Calculated properties

r2SCAN meta-GGA predicts that Hf6MnRu5 in Immm has a density of 13.57 g/cm³, an energy above competing phases of 19 meV/atom, a cohesive energy of 6.80 eV/atom and a states at Fermi level of 0.20 per eV per atom.
r2SCAN+D4 predicts that MoTeSe in P-3m1 has a shear modulus of 30 GPa and a Young's modulus of 72 GPa.